Simulation summary

BLYP gives BaCd2C3N6 in C2/m (remark: doubtful) a me* of 0.81 m_0.
rVV10 predicts that bismuth selenoiodide in P63mc has a me* of 0.75 m_0.
HISS predicts that Sr2TiGeO6 in Fm-3m (remark: doubtful) has a me* of 1.46 m_0.
rev-vdW-DF2 predicts that CsKPdSi2 in P-6m2 has a me* of 0.34 m_0.